Simulation summary

HCl-assisted H₂O₂ oxidation of the Si–H bond in Si(SiH₃)₂F-H in water (Si cluster model) (multi-step oxidation pathway, 3 extra explicit waters, 1 mol L⁻¹ pre-associated etchant) was studied in r2SCAN-D4/SMD//B3LYP-D4 (remark: this method missed its lab check; the change with temperature is unreliable), where its log10 of the Eyring rate per bond in s⁻¹ (80 °C, 1 mol/L of preassociated etchant) equals 0.2.
the aqueous cleavage of the Si-O bond of Si(C2H5)(CH3)2-OSiH3 (a cluster model of a silylated oxide or low-k film) by water (helped by H3PO4) (3 further explicit waters, etchant at 1 mol/L, direct path with no adduct) was studied in PBE0-D3(BJ)/SMD//B3LYP-D4 (remark: this method missed its lab check; the change with temperature is unreliable), where its log10 of the Eyring rate per bond in s⁻¹ (80 °C, 1 mol/L of etchant) equals -3.9 and its log10 of the Eyring rate per bond in s⁻¹ (160 °C, 1 mol/L of etchant) equals -2.7.
the aqueous cleavage of the Ti-N bond of Ti(OH)3-NHTi(OH)3 (a cluster model of the oxidised surface of a nitride of Ti) by NH2OH (by its O) (microsolvated by 3 extra waters, 1 mol/L etchant, metal binds the entering ligand first) was studied in PBE0-D3(BJ)/SMD//B3LYP-D4 (remark: this method missed its lab check; the change with temperature is unreliable; rough, as its top isn't a saddle; the metal has fewer neighbors than in many solids, so may react far more easily than its film; the metal may hold too few waters; ωB97M-V's barriers on metals are below measured ones; forms with a further bridge, which can be much lower, were left out), where its log10 of the Eyring rate per bond in s⁻¹ (80 °C, 1 mol/L of etchant) equals 10.5.
Within LC-ωPBE-D3(BJ)/SMD//B3LYP-D4, HF₂⁻ attack on the Si-O bond of the SiF₃-OAl(OH)₃⁻ cluster, a model of Al silicate, in water (associative attack at 1 molar etchant, with 3 more water molecules included explicitly) (remark: this method missed its lab check; the change with temperature is unreliable; continuum solvation is poor at so high a charge; another path, with a much lower barrier, may be taken instead; the metal has fewer neighbors than in many solids, so may react far more easily than its film; the metal may hold too few waters; forms with a further bridge, which can be much lower, were left out) is found to have a log10 of the Eyring rate per bond in s⁻¹ (80 °C, 1 mol/L of etchant) of 4.9.
HF-induced splitting of AlCl₂(H₂O)-AsH₂ (AlAs model cluster) at its Al–As bond under aqueous conditions (3 extra explicit H2O, [etchant] = 1 M, direct route, no adduct) was studied in r2SCAN-D4/SMD//B3LYP-D4 (remark: this method missed its lab check; the change with temperature is unreliable; the metal has fewer neighbors than in many solids, so may react far more easily than its film; the metal may hold too few waters; ωB97M-V's barriers on metals are below measured ones), where its log10 of the Eyring rate per bond in s⁻¹ (80 °C, 1 mol/L of etchant) equals 3.1.
the aqueous oxidation of the Si-Sb bond of SiH2(OH)-SbH2 (a cluster model of antimony-doped silicon) by H2O2 with NH3 (multi-step oxidation pathway, 3 extra explicit waters, 1 mol L⁻¹ pre-associated etchant) was studied in r2SCAN-D4/SMD//B3LYP-D4 (remark: this method missed its lab check; the change with temperature is unreliable), where its log10 of the Eyring rate per bond in s⁻¹ (80 °C, 1 mol/L of preassociated etchant) equals 5.2.
Within ωB97M-V/C-PCM//B3LYP-D4, the aqueous H₂O₂ etch step on an oxidized Ta nitride surface (cluster TaO(OH)₂-NHTaO(OH)₂, Ta-N bond broken, O-O bond kept) (microsolvated by 3 extra waters, 1 mol/L etchant, metal binds the entering ligand first) (remark: this method missed its lab check; the change with temperature is unreliable; the metal has fewer neighbors than in many solids, so may react far more easily than its film; the metal may hold too few waters; ωB97M-V's barriers on metals are below measured ones; forms with a further bridge, which can be much lower, were left out) is found to have a log10 of the Eyring rate per bond in s⁻¹ (80 °C, 1 mol/L of etchant) of 6.1.
Si–Si bond scission by aqueous OH⁻ in Si(OH)₃-Si(SiH₃)₂GeH₃ (SiGe cluster model) (associative attack at 1 molar etchant, with 3 more water molecules included explicitly) was studied in PBE0-D3(BJ)/SMD//B3LYP-D4 (remark: this method missed its lab check; the change with temperature is unreliable), where its log10 of the Eyring rate per bond in s⁻¹ (80 °C, 1 mol/L of etchant) equals 3.2.